TaI3Br (Cm), gap: HSE06, wavelength: 589, thickness: 500
functional: an independent-particle absorption spectrum (r2SCAN+rVV10, shifted to HSE06's gap)
calculated absorption onset offset E_onset − Eg: 0.23 eV
refractive index at 589 nm: 3.18
589 nm birefringence: 0.582

TlAgS (Cmcm), gap: HSE06, wavelength: 589, thickness: 500
functional: an independent-particle absorption spectrum (r2SCAN, shifted to HSE06's gap)
calculated absorption onset offset E_onset − Eg: 0.27 eV
refractive index at 589 nm: 3.72
589 nm birefringence: 0.226

KLiSi2O5 (P2_1, no. 4), gap: HSE06, wavelength: 589, thickness: 500
functional: an independent-particle absorption spectrum (r2SCAN, shifted to HSE06's gap)
calculated absorption onset offset E_onset − Eg: 0.21 eV
spread of the absorption onset energy E_onset between polarisations: 0.77 eV
abs. coeff. (589 nm): 0.00 per μm
photovoltaic efficiency limit for an absorber thickness of 500 nm: 0.0 %
refractive index at 589 nm: 1.54
589 nm birefringence: 0.016
measured: KLiSi2O5 (phase not stated): refractive index = 1.536 (at 589 nm, least principal value)

Tl2MgO4 (P4_122, no. 91), gap: HSE06, wavelength: 808, thickness: 500
functional: an independent-particle absorption spectrum (r2SCAN, shifted to HSE06's gap)
calculated absorption onset offset E_onset − Eg: 0.53 eV
refractive index at 808 nm: 2.58
808 nm birefringence: 0.010

Rb2CaH4 (I4/mmm), gap: HSE06, wavelength: 589, thickness: 500
functional: an independent-particle absorption spectrum (r2SCAN, shifted to HSE06's gap)
calculated absorption onset offset E_onset − Eg: 0.00 eV
spread of the absorption onset energy E_onset between polarisations: 0.00 eV
abs. coeff. (589 nm): 0.00 per μm
photovoltaic efficiency limit for an absorber thickness of 500 nm: 0.0 %
refractive index at 589 nm: 1.68
589 nm birefringence: 0.004

K2SnGe2O7 (C2/c, no. 15), gap: HSE06, wavelength: 589, thickness: 500
functional: an independent-particle absorption spectrum (r2SCAN, shifted to HSE06's gap)
calculated absorption onset offset E_onset − Eg: 0.22 eV
refractive index at 589 nm: 1.76
589 nm birefringence: 0.030

Cu6TaVS8 (F-43m, no. 216), gap: HSE06, wavelength: 589, thickness: 500
functional: an independent-particle absorption spectrum (r2SCAN, shifted to HSE06's gap)
calculated absorption onset offset E_onset − Eg: 0.29 eV
spread of the absorption onset energy E_onset between polarisations: 0.00 eV
abs. coeff. (589 nm): 0.00 per μm
photovoltaic efficiency limit for an absorber thickness of 500 nm: 10.7 %
refractive index at 589 nm: 2.82
589 nm birefringence: 0.000

CoMnO3 (R-3), gap: own, wavelength: 589, thickness: 500
functional: r2SCAN+U
calculated absorption onset offset E_onset − Eg: 0.03 eV
calculated Kane parameter Ep for the transition across the lowest direct bandgap: 0.23 eV
spread of the absorption onset energy E_onset between polarisations: 0.14 eV
abs. coeff. (589 nm): 11.24 per μm
photovoltaic efficiency limit for an absorber thickness of 500 nm: 30.7 %
refractive index at 589 nm: 2.95